Calculated properties

DFT (LDA) run on HgCdMgSe₃ (Cm, #8) finished: volume per atom = 26.7 Å³/atom
DFT-PBEsol run on OsCsF₆ (R-3m, #166) finished: bulk elastic modulus = 13 GPa
MACE-MPA-0 (machine-learned potential) run on Al7Sb (P-6m2) finished: wavenumber of the lowest-lying optical phonon at the Brillouin zone centre (negative if imaginary) = 59.10 1/cm
SCAN run on ordered Cs₀.₇₅Rb₁.₂₅Se (Pm, #6) finished: hole effective mass m_h* harmonically averaged over directions = 1.900 m_0
DFT (LDA) run on NbLaCa₂O₆ (R3, #146) finished: volume per atom = 13.7 Å³/atom
DFT-HSE06 run on MoZr₂CN (C2, #5) finished: calculated band gap = 0.00 eV
DFT (LDA) run on Ni2Te (Cmcm), +1.5% biaxial strain in the (010) plane finished: calculated band gap = 0.00 eV
DFT-HSE06 run on Al₆Fe₃Ti₂Hf (Imm2, #44), in the unit cell of HfTi₂Ru₃Al₆ finished: calculated lowest direct band-gap energy E_dir = 0.744 eV
HSEsol run on Tl2CdF4 (I4/mmm) finished: calculated lowest direct band-gap energy E_dir = 4.730 eV, hole effective mass m_h* harmonically averaged over directions = 1.664 m_0
DFT-PBEsol run on InGe₂ (C2/m, #12) (remark: without LO-TO splitting) finished: ω_max(Γ) = 127 1/cm
DFT-r2SCAN run on Pt2PdSn (Pmmm), on the lattice of Pt2PdAl finished: λ_ep = 0.127, mean free path l_e of conduction electrons at 300 K = 17.08 nm
r²SCAN+D4 run on RbAg3Te2 (P-3m1), +1.6% biaxial strain in the (0001) plane, other dimensions held finished: calculated band gap = 1.94 eV
DFT-r2SCAN run on SnCd₂LaGe (I4mm, #107) finished: ρλ figure of merit for c-axis transport = 13.44 10⁻¹⁶ Ω m²
PET-OMat-S (machine-learned potential) run on Ga₂Ni₂La (I4/mmm, #139) finished: wavenumber of the lowest-lying optical phonon at the Brillouin zone centre (negative if imaginary) = -27.77 1/cm
GAM run on Zn₂RhCoHf₈ (I4/mmm, #139) finished: density of states N(E) averaged over approximately E_F ± 0.4 eV = 0.704 states/eV per atom, spin polarisation in the vicinity of the Fermi level = -5.88 %, largest local spin magnetic moment μ_spin = 1.203 μ_B, enthalpy of mixing ΔH_mix from the P4/mmm end members Hf₄RhZn and Hf₄CoZn = 0.986 meV atom⁻¹
vdW-DF3-opt2 run on Au₂NiSi (I4/mmm, #139) finished: density of states N(E) averaged over approximately E_F ± 0.2 eV = 0.566 states/eV per atom, ⟨v_F⟩ = 5.308 10⁵ m/s
DFT-r2SCAN run on SiC (Pnnm), at 9 GPa finished: unit-cell parameter a = 5.023 angstrom, unit cell dimension b = 5.482 angstrom, unit-cell parameter c = 3.030 angstrom, ρ_calc = 3.192 g/cm³, mean nearest-neighbor separation = 1.732 angstrom, shortest C nearest-neighbour distance = 1.591 angstrom; vs expt.: SiC (4-layer polytype, P63mc) at ambient pressure: density = 3.2 g/cm³ (ceramic, sintered, mixed 4H/6H, powder with 1.69 wt% O)
DFT-PBEsol run on PdAu (I4₁/amd, #141) (remark: without LO-TO splitting) finished: ω_max(Γ) = 191 1/cm
DFT-HSE06 run on CdMg₃SSeTe₂ (Cm, #8) finished: calculated band gap = 2.38 eV
DFT-HSE06 run on MoN₂ (P6₃/mmc, #194), at a pressure of 10 GPa finished: calculated lowest direct band-gap energy E_dir = 1.705 eV
DFT-HSE06 run on TlCu₄Mg (F-43m, #216) finished: calculated band gap = 0.00 eV
SevenNet-l3i5 (machine-learned potential) run on SnGeSi (P3m1, #156), -2% (0001) biaxial strain (remark: without LO-TO splitting) finished: ω_max(Γ) = 404 1/cm
PET-OMat-S (machine-learned potential) run on Ti₅MoN₆ (P4/mmm, #123) finished: volume per atom = 9.7 Å³/atom
N12 run on NaAlI4 (I-4), on the lattice of CuAlI4 (remark: without LO-TO splitting) finished: ω_max(Γ) = 347 1/cm